DFT results

Compound  Symmetry  Case  Method  Remark  Result
amorphous InGaZnO4 of low density (5.53 g/cm³)  -  Ga atom (bonded to 4 O; 3.91 Å from the defect) at an O vacancy (charge +2; the missing O was bonded to 2 In and 1 Ga; nearest metals In at 2.1 Å, In at 2.5 Å, Ga at 2.6 Å, Ga at 3.2 Å and Zn at 3.6 Å)  r2SCAN  not checked against measurements; a learned potential made the glass; includes a lasting rearrangement of the glass; without the cell's charged background, about 0.2 eV higher per unit of positive charge; with the core hole its sign may differ  ΔE$_B$(Ga 1s, initial state) with respect to the pristine-film Ga average -0.01 eV; Ga 1s BE shift (initial state only, same atom, defective minus pristine) -0.22 eV
AlH3(N(CH3)3) adsorbed on Al-terminated θ-CuAl2(001) precovered with 1.1 dmap per nm²  -  1.83 nm² cell, dmap: 1-dimethylamino-2-propoxide  rev-vdW-DF2  the surface itself rearranges  net adsorbate charge (Bader partitioning of the electron density) -0.87 e; ΔΦ (after minus before adsorption) -0.46 eV; harmonic ν$_{max}$ of the adsorbate 3031 cm⁻¹
gas-phase reaction Fe(PF3)4 → Fe(PF3)3 + PF3  -  -  PBE0-D3(BJ)  -  reactant Fe-P distance to the leaving group 2.146 angstrom; total bond order to the leaving ligand (Wiberg-Mayer analysis) 0.64; relaxed bond stiffness (inverse compliance) of the bond being cleaved 169 N/m; atoms-in-molecules (AIM) charge on the leaving ligand in the reactant -0.04 e; vertical electronic dissociation energy (unrelaxed fragments) 159 kJ mol⁻¹
reaction of [Ir(H$_2$O)$_6$]³⁺ with NO$_3$⁻ in water to give [Ir(NO$_3$)(H$_2$O)$_5$]²⁺ and H$_2$O  -  ligand, in any protonation state: nitrate  ωB97M-V/SMD//B3LYP-D4 with no outer waters  this method missed its lab check; the method's mean absolute error on like measurements is 8.1 log units  log stability constant (log₁₀ K) at 25 °C 5.5; standard Gibbs free energy of reaction at 25 °C -31.4 kJ mol⁻¹
monoclinic HfO2  P21/c  Mg on Hf's site, net spin 0 μB at charge 0 and 1 μB at charge -1  r2SCAN  one charge is never the lowest (negative U); one vibration describes it poorly; the host also self-traps holes; from an extrapolated curve; such barriers missed their lab check, and real ones can be far lower  classical hole capture barrier at charge -1 from the configuration coordinate diagram 0.61 eV
amorphous oxide with a metal composition of In:Ga:Zn = 1:3:2  -  O atom (bonded to 1 In, 2 Ga and 1 Zn; 3.54 Å from the defect) at interstitial H (charge -1; as a hydroxyl; nearest metals Ga at 2.4 Å, Ga at 2.4 Å, In at 2.6 Å, In at 2.6 Å and Ga at 3.0 Å)  HSE06 on r2SCAN geometries  such values missed their lab check; a learned potential made the glass; it may ionize in a larger cell; metals trap two of the electrons, and in HSE06 such forms are almost never as stable as charge +1; the sign means little, as η is near 1  ¹⁷O NMR quadrupolar coupling parameter C_Q 3.34 MHz
Cu2O(100) with 5.6 bridging OH per nm² (a model of copper's native oxide)  -  reaction [C6H6N]* + MoCl5 → Cl* + [C6H6N]MoCl4 at a full inhibitor layer of aniline (bound by aniline + OH* → C6H6N* + H2O; 4.2 per nm²), 1.43 nm² cell  rev-vdW-DF2//r2SCAN+rVV10  not checked against measurements; a surface atom is drawn up, over an unknown barrier; from a constrained structure, not a true saddle; its electronic state is in doubt  ΔE‡ relative to the separated reactants 1.57 eV
amorphous TiO$_2$ surface with an OH density of 4.1 nm⁻²  -  reaction O-H* + MoO2Cl2 → O-MoO2Cl* + HCl at a full inhibitor layer of bis(dimethylamino)dimethylsilane (bound by SiMe2(NMe2)2 + H* → SiC4H12N* + C2H7N; 2.0 per nm²), less one molecule per cell,, 1.46 nm² cell, gas at 10 Pa  transition-state theory on r2SCAN+rVV10  not checked against measurements; one patch of a glass that a learned potential made; with estimated vibrations  Arrhenius activation energy at 400 °C, relative to the adsorbed state 0.87 eV; log10 of the prefactor of the reaction from the adsorbed state in s⁻¹ at 400 °C 13.2; log10[k(400 °C)/s⁻¹] for the adsorbed precursor state reacting 6.7; log10 of the back-reaction rate constant in s⁻¹ at 400 °C 8.9; Arrhenius-form activation energy for release of the gaseous product from the surface at 400 °C 0.31 eV; log10 A (s⁻¹) for desorption of the gaseous product at 400 °C 15.0